Computed values

Ti5Pt5Ge3Si2 [R3m] / vdW-DF / calculated widest DOS gap near the Fermi level E_F 0.927 eV / calculated gap between the highest occupied and lowest unoccupied levels 0.927 eV
half-Heusler IrHfSb [F-43m], point defect Nb_Hf, 1 in 16 / HSE06 (remark: doubtful: the moment doesn't fit the electron count, so bands are partly filled on this k-mesh) / calculated widest DOS gap near the Fermi level E_F 1.569 eV / calculated gap between the highest occupied and lowest unoccupied levels 0.000 eV / total spin moment per cell 0.750 Bohr magnetons / maximum spin magnetic moment on a single atom 0.514 Bohr magnetons